1. IrRh4La2B4 [Fmmm]: DFT-r2SCAN modulus of the boron nuclear quadrupole coupling e²Qq/h 0.638 MHz, highest pure quadrupole resonance frequency of boron 0.362 MHz
2. TiTaInC [P-3m1]: DFT-r2SCAN modulus of the tantalum nuclear quadrupole coupling e²Qq/h 720 MHz, highest pure quadrupole resonance frequency of tantalum 154 MHz, electric field gradient V_zz at In -21.6 ×10²¹ V/m², EFG asymmetry parameter η at the In site 0.00, modulus of the indium nuclear quadrupole coupling e²Qq/h 402 MHz, highest pure quadrupole resonance frequency of indium 67.1 MHz
3. ZrMoP [Pnma]: DFT-r2SCAN modulus of the molybdenum nuclear quadrupole coupling e²Qq/h 2.41 MHz, highest pure quadrupole resonance frequency of molybdenum 0.644 MHz, electric field gradient V_zz at P -1.70 ×10²¹ V/m², EFG asymmetry parameter η at the P site 0.78
4. Rh3TiSc2 [Cmmm]: DFT-r2SCAN modulus of the titanium nuclear quadrupole coupling e²Qq/h 5.26 MHz, highest pure quadrupole resonance frequency of titanium 1.13 MHz